Simulation summary

hydroxylated monoclinic HfO2(-111) surface bearing 2.3 terminal OH and 2.3 bridging OH per nm², reaction O-H* + TiF4 → O-TiF3* + HF (first ligand exchange), 1.31 nm² surface cell by r2SCAN+rVV10 (remark: not checked against measurements) => E_ads before reaction (negative = bound) -3.05 eV, energy of reaction ΔEr (reactants and products both separated) -1.92 eV, energy change on going from infinitely separated reactants to surface-bound products, before any desorb -2.62 eV, ΔE for desorption of the volatile product 0.70 eV
heterobilayer with WSe2 on top of polar CuBiP2Se6, cells: 2×2 on 1×1, strained to fit: polar layer, polar-layer dipole: away from WSe2, contact side: Cu-free by HSE06 on r2SCAN+rVV10 geometries (remark: not checked against measurements) => calculated band gap 1.35 eV
cleavage of adsorbed RuF5 to adsorbed RuF4 plus adsorbed F on Ru/Si-terminated CsCl-type RuSi(110) precovered to 7.2 CH3 per nm², 0.97 nm² surface supercell by harmonic transition-state theory on optB88-vdW//rev-vdW-DF2 (remark: the same calculation in rev-vdW-DF2 missed its lab check on clean surfaces' barriers; the surface itself rearranges; the layer rearranges into a higher form than its reference, and a lower one may exist; the saddle has no imaginary mode on a rigid slab; the saddle is mainly another motion than the bond's breaking; may be too fast, as any rise to the separated fragments isn't counted) => log10(kf/s⁻¹) at 200 °C 8.2, log10(kf/s⁻¹) at 300 °C 9.1, log10(kf/s⁻¹) at 400 °C 9.8
non-crystalline In-Ga oxide of metal composition In:Ga = 1:5, Ga atom (bonded to 4 O; 3.68 Å from the defect) at interstitial H (charge -1; as H on metal; nearest metals Ga at 1.6 Å, Ga at 2.9 Å, In at 3.4 Å, In at 3.4 Å and Ga at 3.5 Å) by r2SCAN (remark: such values missed their lab check; a learned potential made the glass; usually not the lowest form at this charge) => ⁷¹Ga quadrupolar coupling constant C_Q 12.5 MHz, ηQ 0.58
Si, Si_i-Bi_Si pair, total magnetization (μB): 0 for q = +1, 1 for q = 0, metastable minimum for q = +1 by DD-r2SCAN (remark: it has rearranged away from the named sites) => configuration coordinate displacement ΔQ for the +1/0 transition 1.50 amu^½ Å, max. atomic displacement, +1/0 0.09 angstrom
gas-phase dissociative electron attachment e⁻ + CoCp(SMe2) → Co(SMe2)⁻ (rearranged) + Cp by PBE0-D3(BJ)//ωB97X-D3(BJ) (remark: not checked against measurements) => thermochemical threshold Eth(0 K) 1.85 eV
amorphous Y2Si2O7, one Ar atom, at one cell's bottleneck, in a ring of 2 Y, 3 Si and 5 O atoms, centred 1.6 Å from the nearest atom of the undisturbed glass, closest contact Ar to O 2.55 Å by r2SCAN+rVV10 (remark: a learned potential made the glass; bonds of the glass change; a lower path may be missing) => diffusion jump length λ 3.9 angstrom, largest net atomic displacement in the glass network on barrier crossing 1.8 angstrom, single-jump Ea from the less stable side (coarser settings) 0.94 eV, saddle-point energy of that single hop relative to its lower-energy endpoint (lower-precision settings) 1.58 eV
the gas-phase protolysis Cu(acac)2 + (CH3)3CNH2 → Cu((CH3)3CNH)(acac) + Hacac, Hacac: acetylacetone (enol), acac: acetylacetonate by collision-limit rate theory on ωB97M-V//ωB97X-D3(BJ) (remark: this method missed its lab check on rates; no saddle was found, and the real rate may be far lower) => common logarithm of an upper bound on the second-order rate coefficient in cm³ molecule⁻¹ s⁻¹ at 100 °C in the infinite-pressure limit -21.8, common logarithm of an upper bound on the second-order rate coefficient in cm³ molecule⁻¹ s⁻¹ at 200 °C in the infinite-pressure limit -18.9, common logarithm of an upper bound on the second-order rate coefficient in cm³ molecule⁻¹ s⁻¹ at 300 °C in the infinite-pressure limit -17.1, common logarithm of an upper bound on the second-order rate coefficient in cm³ molecule⁻¹ s⁻¹ at 400 °C in the infinite-pressure limit -15.8
NH3 + F → NH2 + HF reaction with all species adsorbed on Pt(111) by RPBE//rev-vdW-DF2 (remark: a lower minimum lies just before the saddle) => E_act vs. separately adsorbed reactants 0.43 eV
In atom occupying an Ta site in amorphous Cu50Ta50, unweighted average over sites by r2SCAN (remark: this method missed its lab check; a learned potential made the glass; only 2 sites gave a value; sites were chosen for an easy hop of the host's atom) => activation energy of the vacancy hop relative to that of Ta itself (difference in barriers minus vacancy binding) -0.68 eV
amorphous phase of In-Ga-Zn-O with 1:3:6 cation stoichiometry, O atom (bonded to 1 Ga and 3 Zn at 1.84 to 2.14 Å), defect-free, melt-quenched sample 7 by r2SCAN with semicore states (remark: such values missed their lab check; a learned potential made the glass) => electric quadrupole coupling constant C_Q of the O-17 nucleus -2.27 MHz
non-crystalline In-Ga oxide of metal composition In:Ga = 1:2, O atom (bonded to 1 In and 2 Ga; 3.62 Å from the defect) at an O vacancy holding two H (charge +2; as one H on metal and a hydroxyl; the missing O was bonded to 1 In and 2 Ga; nearest metals Ga at 1.9 Å, In at 2.2 Å, Ga at 2.5 Å, Ga at 2.8 Å and Ga at 3.6 Å) by LAK on r2SCAN geometries (remark: such values missed their lab check; a learned potential made the glass) => electric quadrupole coupling constant C_Q of the O-17 nucleus 4.46 MHz
Ge4SSe3 (P-1, No. 2), point defect Rh_Ge, at the 2i position of the ordered alloy, a site surrounded by 1 S and 2 Se atoms at 2.53 Å on average by HSE06 => d_min(Rh–S), q = +1 2.40 angstrom, displacement of Rh from the lattice site in charge state +1 0.94 angstrom, d_min(Rh–S), q = 0 2.45 angstrom, displacement of Rh from the lattice site in charge state 0 0.90 angstrom, d_min(Rh–S), q = -1 2.45 angstrom, displacement of Rh from the lattice site in charge state -1 0.93 angstrom
CTi (Fm-3m, No. 225), point defect Sb_Ti, element-rich limits at μi = μi(pure element) or where a vacancy formation energy reaches zero, other compounds neglected by r2SCAN (remark: not checked against measurements) => heat of solution of bulk antimony at the Ti-rich limit 5.77 eV, heat of solution of bulk antimony at the C-rich limit 4.96 eV
elementary step *Al(CH3)3Cl + *WO2Cl → *Al(CH3)2Cl + *WO2(CH3)Cl on the W(110) surface by harmonic transition-state theory on rev-vdW-DF2 (remark: this method missed its lab check on barriers; only an estimate, as no saddle converged) => log10 of the reverse reaction rate per site in s⁻¹ at unit coverages and 300 °C 5.4
bare (-111) surface of monoclinic ZrO2, Cl atom (in C2H6ClSi; bonded to Si, and to Zr of the surface) of reacted SiMe2Cl2 (split into C2H6ClSi (on O and Zr) and Cl (on Zr)), adsorption density 0.75 nm⁻² by PBEsol ΔSCF on r2SCAN+rVV10 geometries (remark: its lab check passed, but had no case like this; other products may be lower) => Cl 2p3/2 binding energy (referenced to the vacuum level of the adsorbate-free surface, calibrated to one measured line) 205.01 eV
gaseous Mo(NtBu)H, name: (tert-butylimido)hydridomolybdenum by G0W0@ωB97X-D3(BJ)//ωB97X-D3(BJ) (remark: not checked against measurements) => binding energy of occupied level 1, counted from the highest, with levels of like energy grouped 7.6 eV, binding energy of occupied level 2, counted from the highest, with levels of like energy grouped 8.2 eV, binding energy of occupied level 3, counted from the highest, with levels of like energy grouped 8.6 eV, binding energy of occupied level 4, counted from the highest, with levels of like energy grouped 9.3 eV, binding energy of occupied level 5, counted from the highest, with levels of like energy grouped 9.7 eV, binding energy of occupied level 6, counted from the highest, with levels of like energy grouped 10.0 eV
Al atom occupying an Cu site in amorphous Cu50Zr50, unweighted average over sites by r2SCAN (remark: not checked against measurements; a learned potential made the glass; some hops end in hardly any well; only 1 site gave a value; sites were chosen for an easy hop of the host's atom) => hopping barrier to a neighbouring vacant Cu site 0.20 eV
InP, point defect P_In, total magnetization (μB): 0 for q = +2, 1 for q = +1 by HISS => configuration coordinate displacement ΔQ for the +2/+1 transition 4.26 amu^½ Å, max. atomic displacement, +2/+1 0.37 angstrom
rutile (O2Ti), point defect Co_Ti, charge +2, spin 3/2, about Cs symmetry, nucleus: Ti with 6 O at 1.82 to 2.17 Å, 2.17 Å from the atom with the most spin by DD-PBE0 on HSE06 geometries (remark: a lower, rearranged state exists) => site spin magnetisation (Voronoi-cell integration) -0.028 electrons
amorphous In-Zn oxide (In:Zn = 1:1), In atom (bonded to 5 O; to 6 O without the defect; 3.23 Å from the defect) at interstitial H (charge +1; as a hydroxyl; nearest metals In at 2.6 Å, In at 2.7 Å, In at 2.8 Å, Zn at 3.0 Å and In at 3.1 Å) by HSE06 on r2SCAN geometries (remark: such values missed their lab check, which had only other elements; a learned potential made the glass) => ¹¹⁵In C_Q -389 MHz
C (Fd-3m, No. 227), v_C-N_C pair, total magnetization (μB): 2 for q = -1, 1 for q = -2 by DD-r2SCAN => configuration coordinate displacement ΔQ for the -1/-2 transition 0.36 amu^½ Å, max. atomic displacement, -1/-2 0.04 angstrom
normal Si-N bond close to the Si(001)/Si3N4 interface, 1.8 Å into the amorphous Si3N4 from interface 1, total charge 0, reaction: among the atoms of Si-N + H2O, a step that breaks Si-N and O-H and forms Si-O and N-H by HISS (remark: one path at one site in one model; a more direct path may be much lower; more than one step, with one saddle converged; not checked against measurements) => Ea,fwd 1.40 eV, reverse energy barrier 1.72 eV
Cu-doped Σ9 (114)[1-10] symmetric tilt grain boundary of fcc Ir, Ir substitutional site, 1.6 Å off the boundary plane, 1 solute/1.25 nm² by r2SCAN (remark: this method missed its lab check) => segregation energy relative to a substitutional site in bulk Ir (negative = favorable segregation) -0.30 eV